We ran DD-PBE0 on HSE06 geometries on the vacancy–H complex (V$_{\mathrm{Al}}$–H$_{\mathrm{i}}$) in corundum (Al$_2$O$_3$) (charge -1, spin 1/2, about C1 symmetry, nucleus: Al with 6 O at 1.75 to 2.08 Å, 1.94 Å from the atom with the most spin) and found that its quadrupole coupling eQVzz/h of ²⁷Al is -5.91 MHz and its net spin on the atom (in its Voronoi cell) is -0.006 electrons. When the gas-phase reaction W(OtBu)6 → W(OH)(OtBu)5 + Me2C=CH2 is calculated with ωB97M-V (remark: not checked against measurements), the activation enthalpy at 298 K (one step) is 195.5 kJ/mol, the Gibbs energy of activation at 298 K and 1 bar (one step) is 193 kJ/mol, the Gibbs energy of activation at 500 K and 1 bar (one step) is 193 kJ/mol, the Gibbs energy of activation at 700 K and 1 bar (one step) is 194 kJ/mol and the activation entropy at 298 K and 1 bar (one step) is 7 J/(mol K). When the reaction HfCp2Me2 → Hf(C5H5)2Me* + Me* (HfCp2Me2 = bis(cyclopentadienyl)dimethylhafnium) at a full inhibitor layer of butanal (bound by butanal → C4H7O* + ½ H2; 4.0 per nm²), less one molecule per cell, on clean W(110) surface (1.48 nm² cell) is calculated with optB88-vdW//r2SCAN+rVV10 (remark: not checked against measurements; other bonds change too; the inhibitors move aside, over an unknown barrier), the reaction energy (from the separated reactants to the adsorbed products) is -1.68 eV. We ran scalar-relativistic r2SCAN on the sodium–calcium neutral-atom pair in isolation (lowest electronic state found, spin-unrestricted) (remark: spin-contaminated, so the true ground state's may differ) and found that its net number of unpaired spins (0.45 Å apart) is 1. We ran r2SCAN+rVV10 on In-doped monoclinic HfO$_2$ (P21/c) with In on 12.5% of cation sites and charge-compensating vacancies on 3.12% of O sites (stress-free, one quasi-random Hf28In4O62 cell) (remark: not checked against measurements) and found that its mean optical permittivity is 4.48. We ran r²SCAN on an In atom (bonded to 6 O; to 5 O without the defect; 2.59 Å from the defect) at interstitial H (charge -1; as a hydroxyl; nearest metals In at 2.5 Å, In at 2.6 Å, In at 2.6 Å, In at 2.7 Å and In at 3.0 Å) in amorphous indium-zinc oxide (5:1 In:Zn) (remark: not checked against measurements; a learned potential made the glass; it may ionize in a larger cell; metals trap two of the electrons, and in HSE06 such forms are almost never as stable as charge +1; includes a lasting rearrangement of the glass; without the cell's charged background, about 0.2 eV higher per unit of positive charge; with the core hole its sign may differ) and found that its initial-state In 1s binding-energy shift (relative to its element's mean in the defect-free film) is 0.14 eV and its initial-state In 1s binding-energy shift (relative to the same atom without the defect) is -0.07 eV. We ran PBEsol on wurtzite Al0.67Sc0.33N with Be on 8.33% of the cation sites and O on 8.33% of the anion sites (stress-free, one quasi-random Al28Sc16Be4N44O4 cell, single domain) (remark: not checked against measurements) and found that its elastic constant C11 is 256 GPa, its elastic constant C12 is 125 GPa, its elastic constant C13 is 107 GPa, its elastic constant C33 is 164 GPa and its elastic constant C44 is 90 GPa. When a Mn dopant on a B site in c-BN (in its lowest form at each charge) is calculated with DD-r2SCAN (remark: the spin is unsure; not checked against measurements), the transition level above valence band (0/-1) is 3.19 eV, the pressure coefficient of the transition level's height above the valence band (0/-1) is 10 meV/GPa and the pressure coefficient of the transition level's depth below the conduction band (0/-1) is -6 meV/GPa. We ran rev-vdW-DF2 on the reaction 2 CoCp(CO)2(g) + SiCl4(g) + 3 H2(g) → Co2Si(s) + 2 CpH(g) + 4 CO(g) + 4 HCl(g) (remark: this method missed its lab check, putting depositions too far uphill) and found that its electronic reaction energy is 5.12 eV, its reaction free energy with each gas at 1 bar (200 °C) is 2.04 eV, its reaction free energy with each gas at 1 bar (300 °C) is 1.42 eV and its reaction free energy with each gas at 1 bar (400 °C) is 0.81 eV. When dissociation of adsorbed H$_2$ into 2 adsorbed H atoms on Rh(111) at an O precoverage of 11.9 nm⁻² (1.01 nm² cell) is calculated with harmonic transition-state theory on RPBE//rev-vdW-DF2 (remark: the reactant is unbound in this method, so this means little), the log10 of the forward rate constant in s⁻¹ (200 °C) is 11.2, the log10 of the forward rate constant in s⁻¹ (300 °C) is 11.5 and the log10 of the forward rate constant in s⁻¹ (400 °C) is 11.7. When the transition state of the gas-phase silylation InF3 + Si2H6 → In(SiH3)F2 + SiH3F (singlet path) is calculated with ωB97X-D3(BJ), the magnitude of the imaginary frequency is 63 cm-1, the In-Si distance (additional bond between the two reactants) is 2.91 Å, the In-Si Mayer bond order (additional bond between the two reactants) is 0.18, the In-H distance (additional bond between the two reactants) is 2.26 Å, the In-H Mayer bond order (additional bond between the two reactants) is 0.12 and the total Hirshfeld charge on the first reactant's atoms is -0.14 e. When the reaction of adsorbed H$_2$O with adsorbed I to give adsorbed HI and OH on the Si-terminated hexagonal MoSi$_2$(10$\bar{1}$1) surface is calculated with r2SCAN+rVV10//rev-vdW-DF2 (remark: not checked against measurements; the surface itself rearranges), the reaction energy (each species adsorbed separately) is 0.57 eV. We ran r²SCAN on SrHg$_2$ [P6/mmm] (r2SCAN structure) (remark: the lattice has imaginary phonons at 295 K in one or more functionals) and found that its product ρλ of resistivity and mean free path (constant mean free path, along a) is 16.7 ×10⁻¹⁶ Ω m², its product ρλ of resistivity and mean free path (constant mean free path, along c) is 17.0 ×10⁻¹⁶ Ω m² and its product ρλ of resistivity and mean free path (constant mean free path, from the conductivity's mean over directions) is 16.8 ×10⁻¹⁶ Ω m². We ran RPBE on a regular Al-O bond near the interface of Al2O3 on Ga-terminated GaAs(001) (1.2 Å into the amorphous Al2O3 from interface 1, the upper cation-terminated (001) face of GaAs against Al2O3, total charge 0, reaction: Al-O + H2O → Al-OH + H-O) (remark: one path at one site in one model; not checked against measurements) and found that its forward barrier is 0.99 eV, its reverse barrier is 0.09 eV and its reaction energy (final less initial state) is 0.89 eV. We ran HSE06 on the O$_2$ interstitial in amorphous In-Zn oxide with a cation ratio of In:Zn = 1:2 (at a site beside a void where it rests at charge 0 as a triplet O2 molecule, with O bonded to In at 2.38 Å, and O bonded to In at 2.57 Å) (remark: a learned potential made the glass; not checked against measurements, and a related check on crystals missed; one site in one model) and found that its effective correlation energy U is 0.96 eV. When the gas-phase formation of MoO$_2$(C$_2$H$_5$)Br and Zn(C$_2$H$_5$)Br from MoO$_2$Br$_2$ and Zn(C$_2$H$_5$)$_2$ via ligand exchange is calculated with PBE0-D3(BJ)//ωB97X-D3(BJ) (remark: not checked against measurements), the reaction enthalpy at 298 K is -62.6 kJ/mol.